Calculated properties

G0W0 from r²SCAN predicts that LiOCN [R3m] has a minimum direct G0W0 band gap (r2SCAN starting point) of 8.54 eV and an Eg,dir − Eg (G0W0 on r2SCAN) of 0.18 eV. G0W0 from r²SCAN gives K2AuSb [Cmcm] a minimum direct G0W0 band gap (r2SCAN starting point) of 2.01 eV and an Eg,dir − Eg (G0W0 on r2SCAN) of 0.14 eV. G0W0 from r²SCAN predicts that RhPS [Pca2_1] has a minimum direct G0W0 band gap (r2SCAN starting point) of 2.43 eV and an Eg,dir − Eg (G0W0 on r2SCAN) of 0.33 eV. G0W0 from r²SCAN gives TaNbO4Cl2 [P21/m] (start: r²SCAN) a minimum direct G0W0 band gap (r2SCAN starting point) of 3.86 eV and an Eg,dir − Eg (G0W0 on r2SCAN) of 0.00 eV. G0W0 from r²SCAN gives Hg3SO4 [C2] (start: r²SCAN) a minimum direct G0W0 band gap (r2SCAN starting point) of 3.60 eV and an Eg,dir − Eg (G0W0 on r2SCAN) of 0.71 eV. G0W0 from r²SCAN predicts that tetragonal GeS2 [I-42d] (start: r²SCAN) has a minimum direct G0W0 band gap (r2SCAN starting point) of 4.27 eV and an Eg,dir − Eg (G0W0 on r2SCAN) of 0.18 eV. G0W0 from r²SCAN gives K2Ca2NF3 [R-3m] a minimum direct G0W0 band gap (r2SCAN starting point) of 3.39 eV and an Eg,dir − Eg (G0W0 on r2SCAN) of 0.00 eV. G0W0 from r²SCAN predicts that KB5C [P4/nmm] has a minimum direct G0W0 band gap (r2SCAN starting point) of 2.16 eV and an Eg,dir − Eg (G0W0 on r2SCAN) of 0.04 eV. G0W0 from r²SCAN gives Na2Te [Fm-3m] (start: r²SCAN) a minimum direct G0W0 band gap (r2SCAN starting point) of 4.01 eV and an Eg,dir − Eg (G0W0 on r2SCAN) of 0.00 eV. G0W0 from r²SCAN predicts that Na3O(NO2) [Amm2] has a minimum direct G0W0 band gap (r2SCAN starting point) of 2.94 eV and an Eg,dir − Eg (G0W0 on r2SCAN) of 0.01 eV. G0W0 from r²SCAN predicts that Sr5Mg6Hg4P10 [C2/m] (start: r²SCAN) has a minimum direct G0W0 band gap (r2SCAN starting point) of 1.50 eV and an Eg,dir − Eg (G0W0 on r2SCAN) of 0.00 eV. G0W0 from r²SCAN predicts that Li2Cd3SiAs4 [I-42m] (start: r²SCAN) has a minimum direct G0W0 band gap (r2SCAN starting point) of 0.65 eV and an Eg,dir − Eg (G0W0 on r2SCAN) of 0.00 eV. G0W0 from r²SCAN predicts that Li2SrGeS4 [I-42m] has a minimum direct G0W0 band gap (r2SCAN starting point) of 4.05 eV and an Eg,dir − Eg (G0W0 on r2SCAN) of 0.00 eV. Experiment gives it a band gap of 3.75 eV (tetragonal). G0W0 from r²SCAN gives Zn5Sb2Br4 [C2] (start: r²SCAN) a minimum direct G0W0 band gap (r2SCAN starting point) of 2.32 eV and an Eg,dir − Eg (G0W0 on r2SCAN) of 0.00 eV. G0W0 from r²SCAN predicts that Na3OCl [Pm-3m] (start: r²SCAN) has a minimum direct G0W0 band gap (r2SCAN starting point) of 4.86 eV and an Eg,dir − Eg (G0W0 on r2SCAN) of 0.00 eV. G0W0 from r²SCAN gives Si2B3ON5 [Cm] a minimum direct G0W0 band gap (r2SCAN starting point) of 6.77 eV and an Eg,dir − Eg (G0W0 on r2SCAN) of 0.14 eV.